Compound, Case, Method, Remark, net Bader charge of the O atom [e]
O_N in a stack of (001)-oriented m-HfO2 between (111)-oriented TiN electrodes, "distance 0.8 Å to the electrode's outermost atomic plane, interface 1, bonds to 6 Ti, 6.3×10¹³ cm⁻²", LAK, one site in one model; the defect moves or rebonds away from this site, -1.38
O on N's site in a stack of monoclinic ZrO2(010) between TiN(001) electrodes with 5.5 more O per nm², "outermost electrode layer at interface 1, site coordinated by 5 Ti, 9.2×10¹³ cm⁻²", PBEsol, one site in one model, -1.30